1. Sr3In11 (space group Immm): r2SCAN heat of formation -0.4 eV per atom
2. ReO2I2 (space group I4/mmm): PBE heat of formation -0.9 eV per atom
3. TaBr2F (space group C2/m): rev-vdW-DF2 heat of formation -1.5 eV per atom
4. Li2BaSrSb2 (space group P63/mmc): r2SCAN+rVV10 heat of formation -1.1 eV per atom
5. BaCa2Au5 (space group Cmmm): r2SCAN heat of formation -0.8 eV per atom
6. Na2Si2Se5 (space group Cmcm): r2SCAN+rVV10 heat of formation -0.8 eV per atom
7. PbGeBr2Cl2 (space group P21): rev-vdW-DF2 heat of formation -0.9 eV per atom
8. NaBeBO3 (space group Cc): r2SCAN+rVV10 heat of formation -2.5 eV per atom